Simulation summary

Formula & Space group & System & Functional & Result \\
\hline
CdZnS$_2$ & R3m, #160 & - & WC & lowest optical phonon at the zone centre (negative if imaginary) 50.73 cm⁻¹ \\
lonsdaleite germanium & - & - & DFT-PBE & lowest optical phonon at the zone centre (negative if imaginary) 52.52 cm⁻¹ \\
HfZrMo$_2$O$_8$ & C222, #21 & - & MACE-MPA-0 (machine-learned potential) & lowest optical phonon at the zone centre (negative if imaginary) 100.9 cm⁻¹ \\
Sn$_3$CGe$_2$ & P3m1, #156 & - & PET-OMat-S (machine-learned potential) & lowest optical phonon at the zone centre (negative if imaginary) 35.45 cm⁻¹ \\
SiO2 & P6222 & - & non-SCC DFTB (tight binding) & lowest optical phonon at the zone centre (negative if imaginary) -50.39 cm⁻¹ \\
MoS2 & - & sheet, +1.6% uniaxial strain in its plane, at right angles to a shortest lattice vector, other dimensions held & DFT (LDA) & lowest optical phonon at the zone centre (negative if imaginary) 286.9 cm⁻¹ \\
Sr3V2O8 & R-3m & +2.4% uniaxial strain along [0001] & DFT-PBEsol & lowest optical phonon at the zone centre (negative if imaginary) -73.91 cm⁻¹; mean electronic relative permittivity 3.913; long-wavelength refractive index (mean over directions) 1.978; birefringence (extraordinary less ordinary index) 0.010 \\
AuBr & - & sheet & DFT-PBEsol & lowest optical phonon at the zone centre (negative if imaginary) 34.30 cm⁻¹ \\
CdZn$_3$Se$_4$ & Amm2, #38 & - & SevenNet-l3i5 (machine-learned potential) & lowest optical phonon at the zone centre (negative if imaginary) 22.38 cm⁻¹ \\
alpha-germanium(II) telluride & - & -0.5% biaxial strain in the (11-20) plane & DFT-PBE & lowest optical phonon at the zone centre (negative if imaginary) 92.92 cm⁻¹ \\
HfSeO & - & two-dimensional crystal, +0.5% biaxial strain in its plane & DFT (r2SCAN) & lowest optical phonon at the zone centre (negative if imaginary) 129.9 cm⁻¹ \\
In$_3$AsSb$_2$ & Imm2, #44 & +0.75% biaxial strain in the (001) plane & PET-OMAD-S (machine-learned potential) & lowest optical phonon at the zone centre (negative if imaginary) 40.46 cm⁻¹ \\
CaBe$_2$As$_2$ & P-3m1, #164 & -1% uniaxial strain along [0001] & DFT-PBEsol & lowest optical phonon at the zone centre (negative if imaginary) 86.40 cm⁻¹ \\
Bi2Te2Se & R-3m & -3% biaxial strain in the (0001) plane & DFT (LDA) & lowest optical phonon at the zone centre (negative if imaginary) 43.24 cm⁻¹ \\
CdHgSSe & P3m1, #156 & -1.6% uniaxial strain along [0001] & MACE-MPA-0 (machine-learned potential) & lowest optical phonon at the zone centre (negative if imaginary) 28.29 cm⁻¹ \\
B$_2$AlP$_2$As & P3m1, #156 & +2.4% uniaxial strain along [0001] & DFT-PBE & lowest optical phonon at the zone centre (negative if imaginary) 105.9 cm⁻¹ \\